Computed values

Formula  Space group  System  Method  Remark  Mean density of states in a window of roughly ±0.2 eV centred on E_F [states/eV per atom]  Spin polarization ratio near the Fermi energy [%]  Maximum local spin moment [Bohr magnetons]
cubic VCr₂Mn  No. 216  (110) surface, 8.0 Å thick film  DFT-PBEsol  doubtful  0.930  2.18  1.245
Ti₂Pd₂Ag  -  slab cut parallel to the (100) plane, roughly 15 angstroms thick, using the ordered phase's crystallographic axes, outermost palladium atoms replaced by gold  DFT-r2SCAN  -  0.817  15.24  1.374